Calculated properties

Within r2SCAN ΔSCF on r2SCAN+rVV10 geometries, a surface O atom (bonded to H and Hf, and to Al of the adsorbate; accepting an H bond from O; level with the adsorbate-free surface's top heavy atom) beside intact adsorbed AlMe2(OiPr) on hydroxylated monoclinic HfO2(-111), with 2.3 terminal OH and 2.3 bridging OH per nm² (coverage 0.76 per nm²) (remark: its lab check passed, but had no case like this) is found to have an O 1s binding energy (referenced to the vacuum level of the adsorbate-free surface, calibrated to one measured line) of 537.39 eV, an O 1s CLS relative to the substrate component of 2.18 eV, an O 1s core-level shift excluding final-state screening, relative to the same line of the substrate of 0.89 eV and an O 1s core-level shift from the substrate line (final-state part only) of 1.29 eV.
Y/Al co-doped CaTiO$_{3}$ perovskite (1 Y replacing Ca and 1 Al replacing Ti per 8 f.u.) (one special quasirandom structure, stress-free) was studied in LDA (remark: not checked against measurements), where its E − 0.875 E(perovskite CaTiO$_{3}$) − 0.125 E(perovskite YAlO$_{3}$) equals 18.9 meV per formula unit.
Within r2SCAN-D4//PBE0-D3(BJ), the gas-phase reaction Cu(nacnac)(CO) → Cu(nacnac) + CO (nacnac: N,N'-dimethyl-2,4-pentanediiminato) (remark: this method missed its lab check) is found to have a DH_298 (bond dissociation enthalpy) of 178.5 kJ mol⁻¹.
Within ωB97X-D3(BJ), the ligand redistribution BCl$_{3}$(g) + BH$_{3}$(g) → BHCl$_{2}$(g) + BH$_{2}$Cl(g) is found to have a bond length r(B–Cl) (reactant 1, reacting bond) of 1.74 angstrom, a Mayer bond order (MBO) of the reactive B–Cl bond in the first reactant of 1.33, a B Hirshfeld charge (first reactant) of 0.16 e, a r(B-H) for the reacting bond of reactant 2 of 1.20 angstrom, a second-reactant Mayer bond order for the B–H bond that undergoes reaction of 0.98 and a net atomic charge of B in the second reactant from Hirshfeld analysis of 0.18 e.
Within r²SCAN, a vacancy of Ti in rock-salt TiC [Fm-3m] (remark: not checked against measurements) is found to have a relaxation volume of -0.4 Å^3, a slope of the defect formation energy versus biaxial strain in the (001) plane (tensile positive) of 10 meV/% and a formation energy change per unit tensile strain under [100] uniaxial stress of 4 meV/%.
Within r²SCAN, the V_Al–P complex in scandium trialuminide (Al$_{3}$Sc) [#221] (4 Sc and 8 Al around the phosphorus atom) is found to have a Bader charge on P of -1.66 e and a Bader atomic volume of phosphorus of 24.1 Å^3.
Within r2SCAN-D4//ωB97X-D3(BJ), the gas-phase electron–SF$_{3}$Br collision process yielding the SF$_{3}$⁺ fragment ion, a neutral Br atom and 2 free electrons (remark: not checked against measurements) is found to have a 0 K thermochemical limit for the reaction of 10.35 eV.
Al-doped rutile TiO$_{2}$ with 2 Al replacing Ti and 1 O vacancy per 16 formula units (lowest arrangement found, (110) film at -1% biaxial strain, space group Fmm2, the ideal rutile cell's axes a ≤ b, single domain at 0 K and fixed strain) was studied in GGA-PBEsol (remark: the same calculation in r2SCAN+rVV10 missed its lab check; the rutile cell can't hold a distortion that may lower it; functionals disagree on how polar it is; for one orientation of the dopants; seems to include a switch that may be irreversible; the cell is polar, so this may be a frozen ferroelectric's response; r2SCAN+rVV10 missed a lab check of how strain shifts anatase's soft mode; undoped rutile TiO2 comes out much too soft), where its out-of-plane polarization change ΔP$_{⊥}$ under a field of 1 MV/cm applied in the softer sense equals 23.64 μC/cm² and its energy-storage density W at 1 MV/cm normal to the film in the softer sense equals 7.60 J/cm³.
RuCp2 adsorbed on amorphous Al2O3 with 7.2 F per nm² (intact molecule, surface coverage 0.90 nm^-2) was studied in RPBE-D3//r2SCAN+rVV10 (remark: not checked against measurements; one small patch, and a learned potential made the glass; the surface is metastable, as it has a lower form), where its ΔE$_{ads}$ (negative means binding) equals -0.92 eV.
gaseous SiH2FBr (name: bromofluorosilane) was studied in ωB97M-V//ωB97X-D3(BJ), where its Br 4p contribution to the orbital from which the electron is removed in vertical ionisation equals 83 %, its H 1s contribution to the orbital from which the electron is removed in vertical ionisation equals 15 % and its root-mean-square orbital radius r$_{rms}$ of the electron removed by vertical ionization equals 1.6 angstrom.
A gain peak (mostly the antisymmetric deformation of CH3 bonded to Si) in the infrared difference spectrum (after less before, reacting groups only, field normal to the surface, 20 cm-1 line width) of the step Si-H* + SiMe3(NMe2) → Si-SiMe3* + HNMe2 on H-terminated Si(111) (one H per surface Si atom) (cell area 1.2 nm²) was studied in r2SCAN+rVV10 (remark: not checked against measurements; this method's intensities are noisy on Si and Ge, and weak ones by twofold or more; the product may have lower forms), where its infrared intensity per cell of a single line as high as the gain peak equals 3.3 km/mol.
Within harmonic transition-state theory on rev-vdW-DF2, the reaction of adsorbed H$_{2}$ with adsorbed O to give adsorbed OH and adsorbed H on the Si-terminated (110) surface of Mo$_{3}$Si (remark: this method missed its lab check on barriers) is found to have a log10 of the forward rate constant in site⁻¹ s⁻¹ at 200 °C and unit coverages of 7.7, a log10 of the forward rate constant in site⁻¹ s⁻¹ at 300 °C and unit coverages of 8.6, a log10 of the forward rate constant in site⁻¹ s⁻¹ at 400 °C and unit coverages of 9.2 and a log10 of the reverse rate constant in s⁻¹ at 300 °C, per site at unit coverages of 9.9.
MoOCl$_{3}$ + SiH$_{4}$ → Mo(SiH$_{3}$)(OH)Cl$_{3}$ (addition, gas phase) was studied in r2SCAN-D4//ωB97X-D3(BJ) (remark: not checked against measurements), where its ΔH$_{r}$(T = 298 K) equals 60.0 kJ mol⁻¹.
Within HSE06 on r2SCAN geometries, an In atom (neighbours O at 2.06, 2.07, 2.12, 2.20 and 2.21 Å; nearest metal Ga at 2.92 Å; 2.49 Å from the defect) at an O vacancy holding two H (charge +1; as two H on metals; the missing O was bonded to 2 In and 1 Ga; nearest metals Ga at 1.7 Å, In at 2.0 Å, In at 2.4 Å, Ga at 3.3 Å and Zn at 3.9 Å) in amorphous InGaZnO4 of low density (4.75 g/cm³) (remark: a learned potential made the glass; the structure isn't a minimum in HSE06; this form is never the stable one in HSE06) is found to have a N$_{s}$↑ − N$_{s}$↓ in the atom's PAW sphere of -0.004 electrons, a p-orbital spin population in the atom's PAW sphere of -0.002 electrons and an on-site d spin population (PAW sphere) of 0.004 electrons.
Within PBE0-D3(BJ)//ωB97X-D3(BJ), the gas-phase dissociative electron attachment e⁻ + ScCl3(OMe2) → ScCl2(OMe2) + Cl⁻ (remark: not checked against measurements) is found to have a 0 K thermochemical limit for the reaction of 1.63 eV.
Within r²SCAN, oxygen vacancy near the GeO$_{2}$/Ge(001) interface (1.5 Å from interface 1 on the amorphous GeO$_{2}$ side, bonded to 2 Ge atoms, E$_{F}$ at the valence-band top of Ge, relative to molecular O$_{2}$) (remark: one site in one model; not checked against measurements) is found to have a formation energy of the 0 charge state of 2.91 eV.
the reaction Ir(MeCp)(cod)(g) + 9/4 CH3OH(g) → Ir(s) + 7 C2H4(g) + 9/4 CO(g) (cod: 1,5-cyclooctadiene) was studied in rev-vdW-DF2 (remark: this method missed its lab check, putting depositions too far uphill), where its reaction energy without zero-point or thermal corrections equals 5.24 eV, its Δ$_{r}$G at 200 °C, p$_{i}$ = 1 bar for every gas equals -0.29 eV, its Δ$_{r}$G at 300 °C, p$_{i}$ = 1 bar for every gas equals -1.32 eV and its Δ$_{r}$G at 400 °C, p$_{i}$ = 1 bar for every gas equals -2.33 eV.
Within RPBE, Mn at the Cu(111)/Ta$_{2}$N(0001) coincidence interface (trigonal Ta$_{2}$N, Ta-terminated) (area per solute 0.72 nm², supercell with 13:9 surface cells, rotation angle 13.9°, in-plane strains in Ta$_{2}$N of -1.2% and -1.2%) (remark: the same calculation in r2SCAN missed its lab check; an idealized interface, with no sites tried inside the Ta2N; the conductor would break within itself first) is found to have a Rice-Wang strengthening energy per solute atom (positive = strengthening, negative = embrittling), solute remaining on the Ta$_{2}$N surface of 0.31 eV.
Within HSE, P$_{\mathrm{Te}}$ in rhombohedral antimony tritelluride [#166] (substitutional on Wyckoff letter c (multiplicity 6), antimony coordination number 3, mean neighbour distance 3.00 Å) is found to have a nearest-neighbour distance d$_{NN}$ of P (neighbour: Sb), charge -1 of 2.61 angstrom and a distance of the P atom from the lattice site, charge -1 of 0.22 angstrom.
Within ωB97M-V//ωB97X-D3(BJ), the gas-phase dissociation RhH(CO)4⁻ (rearranged) → Rh(CO)4 + H⁻ (remark: not checked against measurements) is found to have a D(0 K) of 2.48 eV.
An In atom (neighbours O at 2.03, 2.03, 2.10 and 2.13 Å; nearest metal Ga at 3.12 Å; 5.31 Å from the defect) at an O vacancy (charge +1; the missing O was bonded to 2 In and 1 Ga; nearest metals Ga at 2.0 Å, In at 2.3 Å, In at 2.4 Å, Ga at 2.9 Å and In at 3.5 Å) in amorphous In-Ga-O with In:Ga = 3:1 was studied in r²SCAN (remark: not checked against measurements; a learned potential made the glass; it may ionize in a larger cell; this method's Ga and In couplings were 30 to 70% too small in two measured radicals; the isotropic part lacks core polarization; this form is never the stable one in HSE06), where its A$_{iso}$(¹¹⁵In) equals 212 MHz, its ¹¹⁵In A-tensor principal value (smallest by absolute value) equals 210 MHz, its ¹¹⁵In HFCC (intermediate-magnitude principal component) equals 211 MHz and its principal ¹¹⁵In hyperfine coupling constant of greatest magnitude equals 215 MHz.
SiBrI$_{2}$/C54-TiSi$_{2}$(131) (Si/Ti-terminated, axis convention a < b < c) was studied in rev-vdW-DF2 (remark: this method missed its lab check; some starts fell apart, so it may be short-lived), where its energy of formation from HBr(g), SiH$_{4}$(g), HI(g) and H$_{2}$(g) equals -4.88 eV.
the gas-phase reaction Si2Cl6 + NH3 → Si(SiCl3)Cl2(NH2) + HCl was studied in PBE0-D3(BJ) (remark: not checked against measurements; the barrier from the reactants' complex may be much higher), where its ΔH‡ (298 K), one step, relative to separated reactants equals 31.6 kJ mol⁻¹ and its entropy of the transition state relative to the separated reactants at 298 K and 1 bar, single step equals -147 J/(mol K).
the gas-phase reaction [Al(NHtBu)3]2 → 2 Al(NHtBu)3 was studied in PBE0-D3(BJ) (remark: not checked against measurements), where its dissociation enthalpy at 298 K equals 238.4 kJ mol⁻¹ and its ΔS(298 K, 1 bar) for the reaction equals 242 J/(mol K).